{"compound": "Y2RuIr3Si4", "space_group": "P-4m2, #115", "method": "r2SCAN meta-GGA", "interband ε2 (0.5 eV)": 56, "interband ε2 (0.75 eV)": 40, "interband ε2 (1 eV)": 29, "interband ε2 (1.25 eV)": 28, "interband ε2 (1.5 eV)": 15, "interband ε2 (2 eV)": 15}
{"compound": "YbAtF", "space_group": "P4/nmm", "method": "r2SCAN+rVV10", "electrons per atom (filled shells, Yb 5d)": 0.9, "band centre from the valence band top (filled shells, Yb 5d) [eV]": -6.12, "electrons per atom (filled shells, Yb 4f)": 13.9, "band centre from the valence band top (filled shells, Yb 4f) [eV]": -0.07, "electrons per atom (filled shells, At 6p)": 5.2, "band centre from the valence band top (filled shells, At 6p) [eV]": -4.44}
{"compound": "Ce6Mg23As", "space_group": "Fm-3m, #225", "method": "r2SCAN meta-GGA", "permittivity at 633 nm (ε1)": -7.2, "permittivity at 633 nm (ε2)": 17}
{"compound": "Y4NpP5", "space_group": "Immm, #71", "method": "r2SCAN meta-GGA", "net magnetic moment [μB per atom]": 0.00}
{"compound": "La4RuGe3", "space_group": "Pmm2, #25", "method": "r2SCAN meta-GGA", "resistivity times mean free path along worst axis [×10⁻¹⁶ Ω m²]": 186}
{"compound": "CaMn2O(PO4)2", "space_group": "Pnma", "method": "r2SCAN+U", "magnetisation [T]": 0.56}
{"compound": "SrSO3", "space_group": "Pnma", "method": "r2SCAN meta-GGA", "distance to the next valence band [eV]": 0.00}
{"compound": "Ac2AgUS6", "space_group": "R3, #146", "method": "r2SCAN+rVV10 shifted to the HSE06 gap", "calculated onset above band gap [eV]": 0.20, "onset of direct absorption at 10 per μm [eV]": 2.71, "direct absorption at 589 nm [per μm]": 0.00, "efficiency of an ideal solar cell 0.5 μm thick by direct absorption [%]": 11.6}